DFT results

ZrFeNiSi2 in I-4m2, (100) surface, 7.4 Å film by PBEsol => density of states within about 0.2 eV of the Fermi level 0.931 states/eV per atom
tetragonal intermetallic Ba2MgAu in P4/mmm, (110) surface, 8.5 Å film by r2SCAN => surface energy 0.45 J/m²